DFT results

According to HISS, hexagonal ZrPtGa [P63/mmc, No. 194] has a D(E) averaged from about 0.4 eV below to about 0.4 eV above EF of 0.474 states/eV per atom.

According to DFT-PBEsol, a thin film exposing the (100) face of Pd4Au4Bi (roughly 9 angstroms thick, using the ordered phase's crystallographic axes, outermost gold atoms replaced by copper) has an electron work function of 4.59 eV.